Simulation summary

[HSE06] wurtzite GaN in P6_3mc, (Ca_Ga + H_i) complex, charge +1, spin 1/2, about C1 symmetry, nucleus: Ga with 4 N at 1.93 to 1.95 Å, 4.69 Å from the atom with the most spin (remark: the sign means little, as η is near 1): C_Q(⁶⁹Ga) = -6.01 MHz, asymmetry parameter of the electric-field-gradient (EFG) tensor = 0.99
[PBEsol on HSE06 geometries] β-Ga2O3 in C2/m, (Al_Ga + Ti_Ga) complex, charge 0, spin 1/2, on the Ga site with 6 O at a mean 2.00 Å and the Ga site with 6 O at a mean 2.00 Å, about C1 symmetry, nucleus: Ga with 4 O at 1.83 to 1.86 Å, 3.46 Å from the atom with the most spin: C_Q(⁶⁹Ga) = 15.2 MHz, N↑ − N↓ in the atom's Voronoi cell = 0.001 electrons